Compound; Symmetry; Case; Method; Result
BaSrSb4O12; P2/m; -; MACE-MPA-0 (machine-learned potential); wavenumber of the lowest-lying optical phonon at the Brillouin zone centre (negative if imaginary) 63.64 1/cm
W5TaN6; P3m1; lattice fixed to that of TaNb5N6; DFT (PBEsol); mean density of states in a window of roughly ±0.4 eV centred on EF 0.737 states/eV per atom